DFT results

At the HSE06 level, the complex formed by a silicon-on-carbon antisite and a hydrogen interstitial defect in 4H-SiC (ground-state configuration in each charge state) (remark: not checked against measurements) shows a relaxation volume (charge +1, Fermi level at the valence band top) of 15.7 Å³, a relaxation volume (charge +1, Fermi level at the conduction band bottom) of 16.0 Å³, a slope of the formation energy with tensile biaxial strain in the (001) plane (charge +1, Fermi level at the valence band top) of -427 meV/%, a slope of the formation energy with tensile strain under uniaxial stress along [100] (charge +1, Fermi level at the valence band top, minimum over orientations) of -172 meV/% and a slope of the formation energy with tensile strain under uniaxial stress along [100] (charge +1, Fermi level at the valence band top, maximum over orientations) of -167 meV/%.
At the DD-r2SCAN level, the complex formed by a substitutional lanthanum impurity at the hafnium site and a substitutional lanthanum impurity at the hafnium site in o-HfO2 [Pca21] (ground-state configuration in each charge state) (remark: not checked against measurements) shows a relaxation volume (charge 0) of 26.6 Å³, a slope of the formation energy with tensile biaxial strain in the (001) plane (charge 0) of -517 meV/% and a slope of the formation energy with tensile strain under uniaxial stress along [100] (charge 0) of -145 meV/%.
At the DD-r2SCAN level, the complex formed by a substitutional fluorine impurity at the nitrogen site and a substitutional tin impurity at the gallium site in GaN (ground-state configuration in each charge state) (remark: not checked against measurements) shows a relaxation volume (charge +1, Fermi level at the valence band top) of 10.8 Å³, a relaxation volume (charge +1, Fermi level at the conduction band bottom) of 16.9 Å³, a slope of the formation energy with tensile biaxial strain in the (001) plane (charge +1, Fermi level at the valence band top) of -253 meV/%, a slope of the formation energy with tensile strain under uniaxial stress along [100] (charge +1, Fermi level at the valence band top, minimum over orientations) of -97 meV/% and a slope of the formation energy with tensile strain under uniaxial stress along [100] (charge +1, Fermi level at the valence band top, maximum over orientations) of -62 meV/%.
According to r2SCAN, the complex formed by a substitutional calcium impurity at the aluminum site and a substitutional zinc impurity at the aluminum site in sapphire (Al2O3) (ground-state configuration in each charge state) (remark: not checked against measurements) has a relaxation volume (charge -1, Fermi level at the valence band top) of 16.4 Å³ and a relaxation volume (charge -1, Fermi level at the conduction band bottom) of 8.5 Å³.
According to DD-r2SCAN, N on O's site next to Sn on Ga's site in beta-Ga2O3 [C2/m] (in its lowest form at each charge) (remark: the pair may not be bound; not checked against measurements) has a relaxation volume (charge +2, Fermi level at the valence band top) of 9.9 Å³, a relaxation volume (charge +2, Fermi level at the conduction band bottom) of 24.2 Å³, a slope of the formation energy with tensile biaxial strain in the (001) plane (charge +2, Fermi level at the valence band top) of -314 meV/% and a slope of the formation energy with tensile strain under uniaxial stress along [100] (charge +2, Fermi level at the valence band top) of -138 meV/%.
At the HSE06 level, the complex formed by a substitutional antimony impurity and a carbon interstitial defect in Si (ground-state configuration in each charge state) shows a relaxation volume (charge -1, Fermi level at the valence band top) of 16.3 Å³, a relaxation volume (charge -1, Fermi level at the conduction band bottom) of 19.1 Å³, a slope of the formation energy with tensile biaxial strain in the (001) plane (charge -1, Fermi level at the valence band top, minimum over orientations) of -221 meV/%, a slope of the formation energy with tensile biaxial strain in the (001) plane (charge -1, Fermi level at the valence band top, maximum over orientations) of 67 meV/%, a slope of the formation energy with tensile strain under uniaxial stress along [110] (charge -1, Fermi level at the valence band top, minimum over orientations) of -109 meV/% and a slope of the formation energy with tensile strain under uniaxial stress along [110] (charge -1, Fermi level at the valence band top, maximum over orientations) of 64 meV/%.
At the r2SCAN level, Ca on Al's site next to S on N's site in wurtzite AlN [P63mc] (in its lowest form at each charge) (remark: the pair may not be bound; not checked against measurements) shows a relaxation volume (charge +2, Fermi level at the valence band top) of 24.4 Å³, a relaxation volume (charge +2, Fermi level at the conduction band bottom) of 37.9 Å³, a slope of the formation energy with tensile biaxial strain in the (001) plane (charge +2, Fermi level at the valence band top) of -333 meV/%, a slope of the formation energy with tensile strain under uniaxial stress along [100] (charge +2, Fermi level at the valence band top, minimum over orientations) of -119 meV/% and a slope of the formation energy with tensile strain under uniaxial stress along [100] (charge +2, Fermi level at the valence band top, maximum over orientations) of -119 meV/%.
At the DD-r2SCAN level, the complex formed by a substitutional nitrogen impurity at the arsenic site and a substitutional tin impurity at the gallium site in GaAs (ground-state configuration in each charge state) shows a relaxation volume (charge -1, Fermi level at the valence band top) of -9.6 Å³, a relaxation volume (charge -1, Fermi level at the conduction band bottom) of -27.8 Å³, a slope of the formation energy with tensile biaxial strain in the (001) plane (charge -1, Fermi level at the valence band top) of 51 meV/%, a slope of the formation energy with tensile strain under uniaxial stress along [110] (charge -1, Fermi level at the valence band top, minimum over orientations) of -32 meV/% and a slope of the formation energy with tensile strain under uniaxial stress along [110] (charge -1, Fermi level at the valence band top, maximum over orientations) of 82 meV/%.